Q: What does r2SCAN+rVV10 give for a free-standing (101) film of 8 cation layers cut from polar orthorhombic (Pca21) ZrO2 (polar axis c, with 3 × (O replaced by 2 F) on each face per 37 Å² cell) (remark: not checked against measurements; includes the effect of the field from its faces' net charge; it may have no barrier to the lower form; only metastable)?
A: The surface excess energy per unit area, averaged over the top and bottom surfaces and referenced to the crystal and free HF and H₂O at 0 K is -0.774 J m⁻², the energy with respect to the bulk monoclinic (P21/c) phase and isolated HF and H₂O molecules at 0 K is -189.1 meV per cation, the substitution energy per O replaced with 2 F, relative to the clean slab, with HF as reactant and H₂O as by-product (negative if exothermic) is -2.250 eV and the ΔE above the lowest-energy configuration found for the same film is 45 meV per cation.

Task: estimate the r2SCAN on r2SCAN+rVV10 geometries result for a free-standing (101) slab of polar orthorhombic (Pca21) Hf₀.₅Zr₀.₅O₂ with 8 cation layers (polarization along c, alternating Hf and Zr planes, 3 O replaced by NH per 37 Å² cell on each surface) (remark: not checked against measurements; includes the effect of the field from its faces' net charge; it may have no barrier to the lower form; only metastable).
Answer: surface excess energy per unit area, averaged over the top and bottom surfaces and referenced to the crystal and free NH₃ and H₂O at 0 K 3.490 J m⁻², energy with respect to the bulk monoclinic (P21/c) phase and isolated NH₃ and H₂O molecules at 0 K 1056.8 meV per cation and reaction energy relative to the bare film per O replaced by NH, with NH₃ consumed and H₂O released (negative if favorable) 1.179 eV

Task: estimate the r2SCAN on r2SCAN+rVV10 geometries result for a free-standing (011) film of 8 cation layers cut from polar orthorhombic (Pca21) HfO2 (polar axis c, with 4 H2O taken up on each face per 37 Å² cell) (remark: not checked against measurements; includes the effect of the field from its faces' net charge).
Answer: surface excess energy per unit area relative to the parent crystal and gaseous H₂O at 0 K, averaged over both sides -0.319 J m⁻² and relative energy ΔE taking the bulk m-phase (P21/c) and isolated H₂O at 0 K as zero -30.7 meV per cation

Q: What does PBEsol on r2SCAN+rVV10 geometries give for a freestanding (0001)-oriented film of wurtzite GaN (P63mc, 2 cation layers thick) (2×2 cell, with 1 × (N³⁻ added on the positive face and N³⁻ taken off on the negative face) per 35 Å² cell, faces named by its polarization as cut) (remark: not checked against measurements; the film left that phase as it relaxed, and what it became depends on the search; the phase may yet survive in DFT)?
A: The slab energy in excess of the bulk crystal divided by the total area of both surfaces is 2.245 J m⁻², the E − E_bulk(wurtzite, P63mc) is 1230.6 meV per cation and the ΔE_vac (P+ surface minus P− surface) is -0.35 eV.